rutile TiO2 [P42/mnm], interstitial H next to interstitial H, charge 0, spin 1, about C1 symmetry, nucleus: Ti with 6 O at 1.99 to 2.04 Å, 5.46 Å from the atom with the most spin
functional: DD-PBE0 on HSE06 geometries
remark: hardly checked against measurements for such a metal; much of the isotropic part may be the PAW potential's error; the orbital term is left out, and may be large
A_iso(⁴⁷Ti): 10.8 MHz